## Ti3Te4 (space group P-3m1)
r²SCAN+D4 results
total magnetic moment per atom: 0.00 μ_B/atom

## La2Ti3O9 (space group P-3m1)
DFT-r2SCAN results
V/N: 12.5 Å³/atom

## Sr4HgSn2 (space group R-3m, #166)
DFT-PBE results
total magnetic moment per atom: 0.00 μ_B/atom

## wurtzite-stannite copper zinc silicon selenide
HSEsol results
calculated bandgap energy: 1.71 eV
lab value: band gap 2.2 eV (wurtz-stannite, indirect, E parallel to c, extrapolated to 0 K)